Calculated properties

crystal & space group & method & result \\
\hline
LaY4Ag5 & P4/mmm & r2SCAN & volume 25 Å³/atom \\
Co6Ge2Si & Amm2 & r2SCAN & elastic constant (C44) 83.4 GPa; elastic constant (C55) 109 GPa; elastic constant (C66) 87.4 GPa \\
CsYBeTe3 & Cmcm & r2SCAN+rVV10 shifted to the HSE06 gap & refractive index at long wavelengths 2.46; electronic permittivity 6.07; refractive index at 589 nm 2.79; birefringence at long wavelengths 0.158; birefringence at 589 nm 0.526; onset of direct absorption at 1 per μm 2.12 eV \\
Y3Ga2Al3 & Cmcm & r2SCAN & volume 22 Å³/atom \\